Simulation summary

| Formula | Symmetry | System | Theory | Remark | Result |
|---|---|---|---|---|---|
| ordered In$_{0.5}$Ga$_{0.25}$Al$_{0.25}$N | P-42m, #111 | ε$_{biax}$ = -2% in the (001) plane | PBEsol | - | E(ε) − E(0) 6.918 meV per atom; mean biaxial stress (tension positive) -4.148 GPa |
| In$_{3}$BPSb$_{3}$ | R3m, #160 | - | AM05 | - | volume per atom 28.6 Å^3/atom |
| Hf$_{3}$TaN | Pm-3m, #221 | - | MACE-MPA-0 (machine-learned potential) | - | longitudinal sound speed in the polycrystalline material 4.306 km/s; shear sound speed (polycrystalline) 2.120 km/s; Debye temperature (elastic) 273.5 K |
| As2OSe2 | C2/m | - | MACE-MPA-0+D3(BJ) (machine-learned potential) | - | E$_{form}$ -0.45 eV/atom |
| Ba2YLuO5 | P1 | - | SCAN+rVV10 | doubtful: it includes the strain energy of another functional's geometry | E$_{form}$ -3.47 eV/atom |
| LaInSe$_{2}$ | Amm2, #38 | - | PET-OMAD-S (machine-learned potential) | without LO-TO splitting | highest Γ-point phonon frequency 175 cm-1 |
| HfSSe | P3m1, #156 | - | optB88-vdW | - | volume per atom 23.6 Å^3/atom |
| Mo2Ru | I4/mmm | - | r2SCAN | - | N(E) within ~0.2 eV of E$_{F}$ 1.124 states/eV per atom; mean magnitude of the group velocity on the Fermi surface 4.475 10⁵ m/s |
| AuGaTe2 | I-42d | - | MACE-MPA-0 (machine-learned potential) | without LO-TO splitting | highest Γ-point phonon frequency 181 cm-1 |
| ZrPdSi | Pnma, #62 | - | r2SCAN | - | bulk modulus K 172 GPa |
| LiMgN$_{3}$O$_{6}$ | R3m, #160 | - | SevenNet-0 (machine-learned potential) | without LO-TO splitting | highest Γ-point phonon frequency 1366 cm-1 |
| Tl$_{2}$CaGeS$_{4}$ | I-42m, #121 | - | PBEsol | doubtful: the cell is unstable against strain in DFT | elastic stiffness coefficient c$_{11}$ 51.70 GPa; elastic stiffness coefficient c$_{12}$ 12.55 GPa; elastic stiffness coefficient c$_{13}$ 20.74 GPa; elastic stiffness coefficient c$_{33}$ 82.45 GPa; elastic stiffness coefficient c$_{44}$ -6.87 GPa |
| La6MnZnN2 | I4/mmm | - | MACE-MPA-0 (machine-learned potential) | - | volume per atom 24.7 Å^3/atom |
| K$_{4}$ZnNiSe$_{4}$ | C2/m, #12 | - | HSE06 | doubtful: the cell and its end members may not have kept one structure | alloy formation enthalpy from the Immm parent compounds K$_{2}$NiSe$_{2}$ and K$_{2}$ZnSe$_{2}$ 4.701 meV per atom |
| SrAu$_{3}$ | R-3m, #166 | - | PBEsol | - | orientationally averaged ρλ figure of merit 15.96 10⁻¹⁶ Ω m²; basal-plane ρλ 13.01 10⁻¹⁶ Ω m²; ρλ along the c-axis 29.29 10⁻¹⁶ Ω m²; Poisson's ratio (Voigt–Reuss–Hill average) 0.342; longitudinal sound speed in the polycrystalline material 2.736 km/s; shear sound speed (polycrystalline) 1.340 km/s |
| CSe$_{2}$ | Cmce, #64 | P = 4.5 GPa | HSE06+D3 | without LO-TO splitting | highest Γ-point phonon frequency 1331 cm-1 |